Formula	Space group	Case	Functional	Remark	Result
O₂* on Ir(211)	-	-	RPBE//rev-vdW-DF2	the same calculation in rev-vdW-DF2 missed its lab check on binding energies	harmonic free energy of adsorption at 10 Pa (200 °C) -0.76 eV; harmonic free energy of adsorption at 10 Pa (300 °C) -0.52 eV; harmonic free energy of adsorption at 10 Pa (400 °C) -0.27 eV
SiH3 adsorbed on hydroxylated anatase TiO2(001), with 4.7 terminal OH per nm²	-	coverage 0.78 per nm², intact	r²SCAN+rVV10	not checked against measurements; a self-trapped state could be lower; the gap nearly closes, so it's sensitive to the cell and method; the real surface's reconstruction is left out; a bond of the surface opens	adsorption energy (negative if bound) -2.61 eV
aqueous cleavage of the Si-O bond of Si(OH)2(O⁻)-OSiH3 (a cluster model of SiO2 in an alkali) by water	-	3 additional explicit water molecules, pure water, associative mechanism	PBE0-D3(BJ)/SMD//B3LYP-D4	this method missed its lab check	Gibbs energy of the reactant complex relative to the separated reactants (25 °C) -25.2 kJ/mol; Gibbs energy of the first transition state relative to the separated reactants (Si-O forms, 25 °C) 34.7 kJ/mol; Gibbs energy of the intermediate relative to the separated reactants (adduct, 25 °C) 7.8 kJ/mol; Gibbs energy of the second transition state relative to the separated reactants (Si-O breaks, 25 °C) 29.1 kJ/mol; Gibbs energy of the product complex relative to the separated reactants (25 °C) -24.1 kJ/mol
the reaction Ta(CH3O)4* → Ta(CH3O)3* + CH3O* on Si-terminated TaSi2(10-12)	-	-	harmonic transition-state theory on rev-vdW-DF2	this method missed its lab check on barriers	log10 of the forward rate constant in s⁻¹ (200 °C) 4.0; log10 of the forward rate constant in s⁻¹ (300 °C) 5.3; log10 of the forward rate constant in s⁻¹ (400 °C) 6.1
dissociation of an isolated GeH₃(NH₂) molecule into GeH₂(NH₂) and H⁻ upon capture of a free electron	-	-	CCSD(T)//ωB97X-D3(BJ)	not checked against measurements	thermochemical threshold energy at 0 K 2.76 eV
wurtzite GaN alloyed with Gd at 8.33% of the cation sites	-	(0001) layer biaxially strained by -2%, one Ga₄₄Gd₄N₄₈ quasirandom cell, no configurational averaging	PBEsol	not checked against measurements	longitudinal sound speed along c at open circuit 7.37 km/s
amorphous In-Ga-Zn oxide (In:Ga:Zn = 10:1:1)	-	O atom (neighbours In at 2.09 Å (which has 5 O), In at 2.13 Å (4 O), Zn at 2.17 Å (4 O), In at 2.39 Å (5 O); 1.39 Å from the defect) at an O vacancy (charge +2; the missing O was bonded to 4 In; nearest metals In at 2.1 Å, In at 2.4 Å, In at 2.6 Å, In at 2.6 Å and Zn at 3.4 Å)	LAK with a full core hole on r²SCAN geometries	such values missed their lab check; a learned potential made the glass	shift of the onset of the O K-edge absorption (relative to the same atom without the defect) -0.07 eV; shift of the centroid of the O K-edge absorption (relative to the same atom without the defect) -0.89 eV
bare Ru(0001)	-	F atom (bonded to C; F-C 1.34 Å; one of 3 alike) of intact adsorbed hexafluoroacetylacetone (enol), coverage 0.99 per nm²	r²SCAN ΔSCF on r²SCAN+rVV10 geometries	not checked against measurements	core-level F 1s binding-energy shift (relative to F bonded to C in gaseous Hhfac, 1.34 Å from its heavy neighbour, after adding the adsorbate-free surface's work function) -1.95 eV; initial-state part of the F 1s shift (relative to F bonded to C in gaseous Hhfac, 1.34 Å from its heavy neighbour, after adding the adsorbate-free surface's work function) 0.27 eV; final-state (screening) part of the F 1s shift (relative to F bonded to C in gaseous Hhfac, 1.34 Å from its heavy neighbour, after adding the adsorbate-free surface's work function) -2.22 eV
adsorbed Si atom on the Rh(111) surface	-	lowest-energy site at a coverage of 1.8 Si/nm²	BEEF-vdW on rescaled rev-vdW-DF2 geometries	the same calculation in rev-vdW-DF2 missed its lab check on pure metals	adsorption energy (Si taken from solid Si, negative if exothermic) -1.09 eV
cubic Cu	Fm3̄m	cleavage along a (111) plane doped with Os at Cu sites, Os coverage 4.52 atoms nm⁻² or 1 per 4 primitive 1×1 cells, no net cell charge, cleavage through a 2.06 Å interlayer gap	r²SCAN	-	rigid separation energy (at a rigid opening of 0.25 Å) 0.333 J/m²; rigid separation energy (at a rigid opening of 0.45 Å) 0.825 J/m²; rigid separation energy (at a rigid opening of 0.65 Å) 1.335 J/m²; rigid separation energy (at a rigid opening of 0.9 Å) 1.890 J/m²; rigid separation energy (at a rigid opening of 1.4 Å) 2.661 J/m²; rigid separation energy (at a rigid opening of 2.2 Å) 3.237 J/m²
3C-SiC	F4̄3m	vanadium substituting for C, q = +3, V relaxed off-site to a vacancy–interstitial-like geometry, no electron–phonon scattering, defect density 1e20 cm⁻³, T = 300 K, relaxation time approximation	HSE06 (partly with r²SCAN force constants) + T-matrix and Boltzmann transport	the same calculation in r2SCAN missed its lab check on dopants that give free carriers; the defect's scattering is probably a little low; may not be converged in the phonon mesh	phonon frequency (below which 50% of the heat is carried) 1.9 THz; phonon mean free path (below which 50% of the heat is carried) 3900 nm
hydroxyl-covered (0001) face of alpha-Al₂O₃ bearing 15.3 bridged OH groups per square nanometre	-	O atom (in C2H6AlO3; bonded to C and O; accepting an H bond from O) of the adsorbed product of the step O-AlMe2* + O3 → O-AlMe(CH2-OOOH)* (earlier: AlMe3 monomer binds at O-H and loses Me as CH4), coverage 0.73 × 10¹⁴ cm⁻²	r²SCAN ΔSCF on r²SCAN+rVV10 geometries	not checked against measurements; the product may have lower forms; less sure, as electrons probably drifted into a level that the hole pulls down	core-level O 1s binding-energy shift (relative to O bonded to O in gaseous O3) -4.27 eV; final-state (screening) part of the O 1s shift (relative to O bonded to O in gaseous O3) -1.99 eV
amorphous In-Ga-Zn oxide (In:Ga:Zn = 2:2:1)	-	O atom (bonded to 1 Ga and 2 Zn at 1.82 to 1.97 Å), defect-free, quenched sample 6	HSE06 on r²SCAN geometries	such values missed their lab check; a learned potential made the glass	quadrupole coupling C_Q of ¹⁷O 4.63 MHz
Si₄₀C₄₄H₆₀ model of a-SiC:H at 42 at% H	-	one N2 molecule, guest in the most stable position of one cell, its centre 2.9 Å from the nearest atom of the empty glass, nearest guest–host pair N–H at 2.61 Å	PBE0-D3(BJ) on r²SCAN+rVV10 geometries	not checked against measurements; the glass is a bond-switching model	solution energy (from the free gas, negative if bound) -0.32 eV
Ti(C₂H₅)Br₃(ads) → TiBr₃(ads) + C₂H₅(ads) on Al₃Ti(110) with Al termination	-	-	optB88-vdW//rev-vdW-DF2	the same calculation in rev-vdW-DF2 missed its lab check	activation barrier from the adsorbed reactant 0.55 eV
amorphous Ga-Zn mixed oxide with a molar Ga-to-Zn ratio of 5:1	-	Ga atom (bonded to 4 O; 3.85 Å from the defect) (the higher in coupling of 2 such) at interstitial H (charge +1; as a hydroxyl; nearest metals Ga at 2.5 Å, Ga at 2.5 Å, Zn at 2.6 Å, Zn at 2.9 Å and Ga at 3.1 Å)	HSE06 on r²SCAN geometries	such values missed their lab check; a learned potential made the glass	quadrupole coupling C_Q of ⁷¹Ga 18.5 MHz